compound	space group	case	functional	cell parameter a [Å]	⟨d⟩ from the doped site to its 8 NNs [Å]	atomic volume change ΔΩ/Ω0 [%]
cubic AlMn3Ir4	#229	substitutional Ge on the Mn site, sublattice concentration 1/12	GGA-PBEsol	6.000	2.585	0.353